Computed values

bare Ru(0001) versus methylated amorphous SiO2 (a model of SiOCH), with 2.8 Si-CH3 and 1.4 OH per nm², initial uptake of tricarbonyl(trimethylenemethane)ruthenium after the inhibitor trimethylamine (100 Pa; a layer with a one-molecule gap in each cell wherever it stays), precursor at 10 Pa | transition-state theory on optB88-vdW//r2SCAN+rVV10 (no better than guessing on published processes) (remark: r2SCAN+rVV10 missed its lab check on sticking probabilities; first steps on ideal surfaces, not a film's selectivity; one patch of a glass that a learned potential made; the limits are for a further step that takes 1 s or no time; the slab may have a lower form; this approach missed its lab check on selectivity; uptake on Ru(0001) is rough; uptake on SiOCH may be too low) | lower limit of log10 of the uptake rate on Ru(0001) over that on SiOCH (250 °C) 7.3 | lower limit of log10 of the uptake rate on Ru(0001) over that on SiOCH (350 °C) 6.3 | upper limit of log10 of the uptake rate on Ru(0001) over that on SiOCH (250 °C) 8.9 | upper limit of log10 of the uptake rate on Ru(0001) over that on SiOCH (350 °C) 9.9